Computed values

r²SCAN run on NbO₈P₂Sr (C2/m, No. 12) finished: C11 = 93.9 GPa, C12 = 50.5 GPa, C13 = 30.6 GPa, C22 = 180 GPa, C23 = 80.3 GPa, C33 = 110 GPa
r2SCAN+U shifted to the HSE06 gap run on Co₂F₈Pb (I-42m, No. 121) finished: lowest photon energy with direct absorption coefficient α_dir ≥ 1 μm⁻¹ = 3.19 eV, theoretical absorption onset relative to the band gap = 0.23 eV, lowest photon energy with direct absorption coefficient α_dir ≥ 10 μm⁻¹ = 4.23 eV, 589 nm absorption coefficient due to k-conserving transitions = 0.00 per μm, limiting efficiency of a 0.5-micrometre-thick solar cell based on the direct absorption spectrum = 2.5 %
GW (G₀W₀@r2SCAN) run on C₃Y₄ (I-43d, No. 220) finished: theoretical energy gap = 1.07 eV
HSE run on CeIn2PuSe4 (P2/m) finished: theoretical smallest direct band-gap energy E_g,dir = 1.50 eV
HSE run on Ag₂Cd₃P₁₀ (R3m, No. 160) finished: theoretical energy gap = 1.52 eV
r²SCAN run on C₂SiZr₃ (P6₃/mmc, No. 194) finished: average interband ε₂ between 800 and 2500 nm = 20
r2SCAN+U run on CaLaCuFeO6 (Pc) finished: Drude plasma frequency = 2.61 eV, root mean square (RMS) electron velocity on the Fermi surface = 4.42 ×10⁵ m/s, bulk resistivity × electron mean free path = 32.4 ×10⁻¹⁶ Ω m², minimum plasma frequency = 2.58 eV, plasma frequency along the direction where it is highest = 2.65 eV, best-axis ρλ = 31.6 ×10⁻¹⁶ Ω m²
r²SCAN run on As₂ClO₁₀Pr₅ (C2/m, No. 12) (remark: 4f levels left out) finished: pressure coefficient of the band gap dE_g/dP = 10.0 meV/GPa, theoretical hydrostatic deformation potential of the gap (dE_g/dlnV) = -0.91 eV, theoretical logarithmic volume derivative of the minimum direct bandgap = -2.56 eV, bulk modulus (K) = 91.4 GPa